Calculated properties

Formula; Space group; Theory; Remark; Result
Zn₄Se₃S; R3m, rhombohedral; r²SCAN+rVV10; -; "Wulff shape flatness 1; area-weighted mean surface energy from the Wulff construction 0.569 J m⁻²; Wadell sphericity of the Wulff polyhedron 0.90"
Mn₅Fe₄O₁₂; P1̄, triclinic; r²SCAN+U; -; "modulus of rigidity 59 GPa; Young's modulus of elasticity 157 GPa"
Ca₄RuN₄(221) surface; P1̄, triclinic; r²SCAN; -; E_vac − E_F 2.68 eV
Be₈Ge₇CAs₄P₁₂; P1, triclinic; r²SCANh; -; net spin moment 0.00 Bohr magnetons per atom
Hg₃Cd₈FeTe₁₂(011) surface; P1, triclinic; r²SCAN+rVV10; may be polar; γ_surf 0.45 J m⁻²
schafarzikite (FeSb₂O₄); -; r²SCAN+U; -; formation energy -1.51 eV per atom
AuAsO₄; C2/c, monoclinic; HSE06; -; "calculated smallest valence-to-conduction band separation at the same k-point 3.77 eV; calculated energy gap including spin-orbit interaction 3.74 eV"
Ca₃Au₂In₃(112̄1) surface; P6̄2m, hexagonal; r²SCAN; on the In side of (11−21), C next to Ca, H to Ca and In; "r2SCAN activation energy for dissociation of adsorbed CH₄ 1.47 eV; dissociative adsorption barrier of gas-phase CH₄ (r2SCAN) 1.295 eV; final-state energy for CH₄ dissociation onto adjacent sites (r2SCAN) 0.96 eV; E_TS(CH₄ dissociation, r²SCAN) 1.29 eV"